PBEsol gives the (1 0 0) facet of Ti4Nb2CN5 in C2/m, #12 (thickness t = 4.5 Å) a surface energy of 2.84 J/m2.
r²SCAN gives the (11-20) facet of FeCoPtNi in R3m, #160 (thickness t = 5.2 Å) a net moment of 1.56 μB/atom.
r²SCAN predicts that the (0001) surface of Mn2Ga2Si in P-3m1 (14.9 Å film) has a mean distance to the nearest neighbour of 2.472 Å, a distance between the film's outermost nuclei of 14.02 Å and a shortest distance between two atoms of 2.362 Å.
OFR2 predicts that Ti substituting for Co in B20 CoSi in P213 (1 in 16) (remark: doubtful) has a substitution energy of 1.78 eV.
SevenNet-l3i5 (machine-learned potential) predicts that a substitutional As impurity at the O site (AsO) (site 1 of 4) in CuZnP2O7 in C2, #5 (1 of 28 replaced) has a substitution energy of 4.53 eV.
r²SCAN gives ordered Fr2KI1.5Cl1.5 in P-3m1, #164 an elastic Debye temperature of 103.1 K.
LDA predicts that a substitutional Mn impurity at the Fe site (MnFe) in YFeIrSi2 in I-4m2, #119 (1 of 5 replaced) (remark: doubtful: it includes the strain energy of another functional's geometry) has a substitution energy of 0.68 eV.
HSE06 gives Y2MnAuC in P4/mmm, #123 a largest spin moment on one atom of 3.497 μB.
TASK predicts that a neutral Cs vacancy (VCs) in Cs2LuAgBr6 in Fm-3m, #225 (supercell size: 30 atoms) has a net spin moment of the cell of 1.02 μB and a largest spin moment on one atom of 0.123 μB.
HSE06 predicts that the (1 0 1) facet of ZrCr2Al4 in I4/mmm, #139 (thickness t = 7.9 Å) has a density of states within about 0.2 eV of the Fermi level of 0.272 states/eV per atom.
HSE06 predicts that a substitutional Fe impurity at the Pt site (FePt) in C15 Laves phase BaPt2 (1 of 16 replaced) has a density of states within about 0.4 eV of the Fermi level of 0.403 states/eV per atom, a spin polarisation near the Fermi level of -19.88 %, a net spin moment of the cell of 2.677 μB and a largest spin moment on one atom of 3.283 μB.
HSE06 gives a substitutional Fe impurity at the Co site (FeCo) in cobalt distannide in I4/mcm, #140 (1 of 8 replaced) a density of states within about 0.4 eV of the Fermi level of 0.312 states/eV per atom.